DFT results

With DFT (LDA), we obtain for Mo2VSnS8 in P3m1, no. 156 a density of states within about 0.4 eV of the Fermi energy of 0.244 states/eV per atom, a degree of spin polarisation around EF of -10.09 % and a maximum site-projected spin moment of 0.550 Bohr magnetons.